Formula	Space group	Method	Remark	Result	lab value
Li6OsO6	No. 148	r2SCAN	-	mean Bader basin volume (Li) 3.0 Å³; mean Bader basin volume (Os) 9.9 Å³; mean Bader basin volume (O) 15.3 Å³	-
Ta3Mo4	No. 166	r2SCAN	-	interband ε2 (3 eV) 22; interband ε2 (5 eV) 21	-
palladium sulfate	No. 15	r2SCAN	-	elastic constant (C11) 74.8 GPa; elastic constant (C12) 25.9 GPa; elastic constant (C13) 27.1 GPa; elastic constant (C22) 22.7 GPa; elastic constant (C23) 15.7 GPa; elastic constant (C33) 62.7 GPa	-
TiTaNi3	C2/m	r2SCAN	-	states at the Fermi level 0.53 per eV per atom	-
SrCdGe	No. 62	r2SCAN	-	elastic constant (C11) 87.2 GPa; elastic constant (C12) 19.1 GPa; elastic constant (C13) 29.8 GPa; elastic constant (C22) 98.9 GPa; elastic constant (C23) 45.6 GPa; elastic constant (C33) 67.6 GPa	-
Ni14SiP	No. 123	r2SCAN	-	electrons per atom (filled shells, Ni 3d) 8.8; band centre from the Fermi level (filled shells, Ni 3d) -2.32 eV; electrons per atom (filled shells, Si 3p) 3.1; band centre from the Fermi level (filled shells, Si 3p) -5.18 eV; electrons per atom (filled shells, P 3p) 3.8; band centre from the Fermi level (filled shells, P 3p) -6.02 eV	-
SrAl4Se7	No. 31	HSE06	-	calculated least direct gap 3.54 eV; calculated band gap with spin-orbit coupling 3.46 eV	-
Ti2Pt9Au	No. 123	r2SCAN	-	colour CIELAB (L*) 84; colour CIELAB (a*) -1; colour CIELAB (b*) -2; colour CIELAB (C*) 2	-
Rb2NaZrOF5	No. 107	r2SCAN	-	mean Bader charge (Rb) 0.90 e; mean Bader charge (Na) 0.90 e; mean Bader charge (Zr) 2.70 e; mean Bader charge (O) -1.28 e; mean Bader charge (F) -0.82 e	-
Hf2P	Pnnm	r2SCAN	-	states at Fermi level with spin-orbit coupling 0.52 per eV per atom; cohesive energy with spin-orbit coupling 6.24 eV/atom	-
SrYCoO4	No. 63	HSE06	-	calculated band gap 2.8 eV	-
Ca3Au3Al8	No. 12	r2SCAN	-	states at Fermi level with spin-orbit coupling 0.28 per eV per atom	-
C7H5FO3	No. 14	r2SCAN+rVV10	-	electron effective mass 3.20 electron masses	-
Ba2CaIr4Ge4	No. 63	r2SCAN	-	states at Fermi level with spin-orbit coupling 0.50 per eV per atom	-
Ba2CaAmO6	No. 14	r2SCAN	-	nearest neighbours (Am–O) 2.05 Å; nearest neighbours (Ca–O) 2.30 Å; nearest neighbours (Ba–O) 2.69 Å	-
CaB3O3(OH)5·H2O	No. 2	r2SCAN+rVV10 shifted to the HSE06 gap	-	refractive index at long wavelengths 1.55; electronic permittivity 2.39; refractive index at 589 nm 1.56; birefringence at long wavelengths 0.054; birefringence at 589 nm 0.055; Abbe number 90	refractive index 1.535 (meyerhofferite, single tabulated value)
CmMnAsO	No. 129	r2SCAN	-	electron density of states mass 4.8 m_e; effective density of conduction states at 300 K 2.7e+20 per cm³; distance to the next conduction band of its spin 0.05 eV; hole mass 0.61 m_e; hole density of states mass 1.9 m_e; effective density of valence states at 300 K 6.5e+19 per cm³	-
terbium disilicate	No. 2	r2SCAN	4f levels left out	energy above hull 0.0 meV/atom; density 6.09 g/cm³	density 5930 kg/m³, or 5.93 g/cm³ (293 K)
Ni6PtCu2	No. 12	r2SCAN	-	states at Fermi level with spin-orbit coupling 1.00 per eV per atom; cohesive energy with spin-orbit coupling 4.48 eV/atom	-
Tl3Hg2ZnF9	No. 164	r2SCAN	-	field gradient Vzz (Zn) 0.087 ×10²¹ V/m²; field gradient's asymmetry (Zn) 0.00; quadrupole coupling size (Zn) 0.255 MHz; highest NQR line (Zn) 0.077 MHz	-
K2MgPuSe4	No. 10	r2SCAN+rVV10	-	mean Bader charge (K) 0.79 e; mean Bader charge (Mg) 1.69 e; mean Bader charge (Pu) 1.85 e; mean Bader charge (Se) -1.28 e	-
TaNb2Te6	No. 8	r2SCAN+rVV10	metallic, and in good metals electrons carry most of the heat	bulk over shear modulus 1.55; longitudinal sound speed 3.11 km/s; transverse sound speed 1.83 km/s; mean sound speed 2.03 km/s; Debye temperature 202 K; minimum lattice thermal conductivity 0.42 W/(m K)	-
Ca3Ni4Ga7	No. 12	r2SCAN	-	absorption of a small sphere in water (400 to 700 nm) 18 μm²/μm³; absorption of a small sphere in water (700 to 1350 nm) 4.7 μm²/μm³	-
ThAu2Hg	No. 225	r2SCAN	-	reflectance (450 nm) 37 %; reflectance (550 nm) 44 %; reflectance (633 nm) 68 %; reflectance (650 nm) 71 %	-